Simulation summary

1. Al₃GaP₃As (space group Pmm2): HSE12 calculated smallest valence-to-conduction band gap at the same k-point 2.458 eV
2. TlTaF6 (space group R-3m): LDA formation enthalpy -3.11 eV atom⁻¹
3. VPd₆In (space group P4/mmm): HISS magnetic moment per atom 0.32 μB/atom
4. Ba₂CdH₆ (space group P3̄m1): GGA-PBEsol (remark: without LO-TO splitting) highest optical phonon frequency at Γ 1177 cm⁻¹